Task: estimate the MACE-MPA-0+D3(BJ) (machine-learned potential) result for the point defect V_{S}^0 (site 2 of 3) in HfSnS3Se [P3m1] (24-atom cell, from the pure elements).
Answer: formation energy E_f 3.74 eV